Simulation summary

compound & space group & case & method & remark & result \\
\hline
beta-Si3N4 & P63/m & Au on Si's site, charge 0, spin 1/2, about C1 symmetry, nucleus: Si with 4 N at 1.69 to 1.74 Å, 1.69 Å from the atom with the most spin, the lower in isotropic coupling's size of 2 such & DD-PBE0 on HSE06 geometries & the ground state is unsure & Voronoi atomic spin population ρ 0.010 electrons \\
diamond cubic Si & Fd-3m & vacancy of Si next to interstitial O, charge -1, spin 1/2, about C2v symmetry, nucleus: Si with 3 Si at 2.33 to 2.38 Å, with the most spin, mean of 2 alike & DD-PBE0 on HSE06 geometries & - & Voronoi atomic spin population ρ 0.250 electrons \\
monoclinic hafnium dioxide & P2$_1$/c & gold interstitial (Au$_{\mathrm{i}}$), charge +2, spin 1/2, about Ci symmetry, nucleus: Hf with 7 O at 2.04 to 2.22 Å, 2.99 Å from the atom with the most spin, mean of 2 alike & hybrid DFT (HSE06) & this charge is never the stable one & Voronoi atomic spin population ρ -0.005 electrons; N$_d$↑ − N$_d$↓ in the atom's PAW sphere -0.004 electrons \\
zinc-blende carborundum & - & silicon vacancy defect (v$_{\mathrm{Si}}$), 3C polytype, charge -1, spin 3/2, about Td symmetry, nucleus: Si with 4 C at 1.88 to 1.89 Å, 3.58 Å from the atom with the most spin, mean of 6 alike & hybrid DFT (HSE06) & - & Voronoi atomic spin population ρ 0.000 electrons \\